DFT results

Mg/Ti co-substituted wurtzite GaN with cation-site fractions of 25% Mg and 25% Ti, no applied stress, one SQS realization with cell contents Ga₂₄Mg₁₂Ti₁₂N₄₈
functional: HSE06
remark: this method missed its lab check
calculated band gap Eg (counting any defect levels): 2.8 eV